Within r2SCAN+rVV10//rev-vdW-DF2, the reaction Mo(C6H6)2(g) + 3 NH3(g) → Mo(s) + 9/2 C2H4(g) + 3 HCN(g) (remark: this method missed its lab check, putting depositions too far uphill) is found to have an electronic reaction energy ΔEr of 6.51 eV, a Gibbs free energy change at 200 °C for gaseous reactants and products each at 1 bar of 2.88 eV, a Gibbs free energy change at 300 °C for gaseous reactants and products each at 1 bar of 2.21 eV and a Gibbs free energy change at 400 °C for gaseous reactants and products each at 1 bar of 1.55 eV. Within rev-vdW-DF2, the reaction NbI5(g) + 13/4 Si3H8(g) → NbSi2(s) + 5/2 SiH2I2(g) + 21/4 SiH4(g) (remark: this method missed its lab check, putting depositions too far uphill) is found to have an electronic reaction energy ΔEr of -2.60 eV, a Gibbs free energy change at 200 °C for gaseous reactants and products each at 1 bar of -4.30 eV, a Gibbs free energy change at 300 °C for gaseous reactants and products each at 1 bar of -4.62 eV and a Gibbs free energy change at 400 °C for gaseous reactants and products each at 1 bar of -4.92 eV. Within RPBE//rev-vdW-DF2, the reaction NiCp2(g) + 1/2 Si2H6(g) → NiSi(s) + 2 CpH(g) + 1/2 H2(g) (remark: this method missed its lab check, putting depositions too far uphill) is found to have an electronic reaction energy ΔEr of -1.95 eV, a Gibbs free energy change at 200 °C for gaseous reactants and products each at 1 bar of -2.42 eV, a Gibbs free energy change at 300 °C for gaseous reactants and products each at 1 bar of -2.54 eV and a Gibbs free energy change at 400 °C for gaseous reactants and products each at 1 bar of -2.65 eV. Within RPBE//rev-vdW-DF2, the reaction Ti(CH3)Cl3(g) + 4 SiH2I2(g) → TiSi2(s) + 3/2 SiCl2(g) + 1/2 SiI2(g) + CH4(g) + 7 HI(g) (remark: this method missed its lab check, putting depositions too far uphill) is found to have an electronic reaction energy ΔEr of 6.02 eV, a Gibbs free energy change at 200 °C for gaseous reactants and products each at 1 bar of 2.82 eV, a Gibbs free energy change at 300 °C for gaseous reactants and products each at 1 bar of 2.22 eV and a Gibbs free energy change at 400 °C for gaseous reactants and products each at 1 bar of 1.62 eV. the reaction Ru(Me-amd)2(CO)2(g) + SiCl4(g) → RuSi(s) + 2 CH3NCCH2(g) + 1/4 C2H4(g) + 3/2 HCN(g) + 2 CO(g) + 4 HCl(g) + 1/2 NH3(g) (Me-amd: N,N'-dimethylacetamidinate) was studied in rev-vdW-DF2 (remark: this method missed its lab check, putting depositions too far uphill), where its electronic reaction energy ΔEr equals 9.74 eV, its Gibbs free energy change at 200 °C for gaseous reactants and products each at 1 bar equals 2.95 eV, its Gibbs free energy change at 300 °C for gaseous reactants and products each at 1 bar equals 1.72 eV and its Gibbs free energy change at 400 °C for gaseous reactants and products each at 1 bar equals 0.49 eV. Within rev-vdW-DF2, the reaction Cu(P(CH3)3)(acac)(g) + 9/2 [AlH(CH3)2]2(g) → CuAl2(s) + AlH2(acac)(g) + 6 Al(CH3)3(g) + P(CH3)3(g) + 7/2 H2(g) (acac: acetylacetonate) (remark: this method missed its lab check, putting depositions too far uphill) is found to have an electronic reaction energy ΔEr of 0.97 eV, a Gibbs free energy change at 200 °C for gaseous reactants and products each at 1 bar of -3.51 eV, a Gibbs free energy change at 300 °C for gaseous reactants and products each at 1 bar of -4.35 eV and a Gibbs free energy change at 400 °C for gaseous reactants and products each at 1 bar of -5.19 eV. the reaction Co(iPr-amd)2(g) + AlI3(g) → CoAl(s) + 2 CH3CN(g) + 7/2 C2H4(g) + 2 HCN(g) + 3/2 I2(g) + 3 CH4(g) (iPr-amd: N,N'-diisopropylacetamidinate) was studied in rev-vdW-DF2 (remark: this method missed its lab check, putting depositions too far uphill), where its electronic reaction energy ΔEr equals 7.74 eV, its Gibbs free energy change at 200 °C for gaseous reactants and products each at 1 bar equals -0.60 eV, its Gibbs free energy change at 300 °C for gaseous reactants and products each at 1 bar equals -2.15 eV and its Gibbs free energy change at 400 °C for gaseous reactants and products each at 1 bar equals -3.67 eV. the reaction 1/2 [RhCl(PF3)2]2(g) + 1/2 H2(g) → Rh(s) + 2 PF3(g) + HCl(g) was studied in RPBE//rev-vdW-DF2 (remark: this method missed its lab check, putting depositions too far uphill), where its electronic reaction energy ΔEr equals 0.91 eV, its Gibbs free energy change at 200 °C for gaseous reactants and products each at 1 bar equals -0.77 eV, its Gibbs free energy change at 300 °C for gaseous reactants and products each at 1 bar equals -1.09 eV and its Gibbs free energy change at 400 °C for gaseous reactants and products each at 1 bar equals -1.40 eV.